Computed values

* NbPt4 (I4/m): LDA density of states within about 0.2 eV of the Fermi level 0.978 states/eV per atom
* TiTa2CN2 (P-3m1): WC density of states within about 0.2 eV of the Fermi level 0.420 states/eV per atom
* WOF3 (Cmcm), +2.4% biaxial strain in the (100) plane: HISS+SOC density of states within about 0.2 eV of the Fermi level 0.161 states/eV per atom
* IrRhZn4Si2 (P-6m2): LDA density of states within about 0.2 eV of the Fermi level 0.178 states/eV per atom
* In2CO (R-3m): BEEF-vdW density of states within about 0.2 eV of the Fermi level 0.170 states/eV per atom
* Ti3Si (Cmcm): HSE06 density of states within about 0.2 eV of the Fermi level 0.606 states/eV per atom
* Nb4V2Mo3 (P-3m1): HSE06 density of states within about 0.2 eV of the Fermi level 0.818 states/eV per atom
* PdPt2Sb2 (R-3m), -1% uniaxial strain along [1-100]: HSE06 density of states within about 0.2 eV of the Fermi level 0.323 states/eV per atom, energy relative to the unstrained cell 0.393 meV/atom, uniaxial stress, positive in tension -0.682 GPa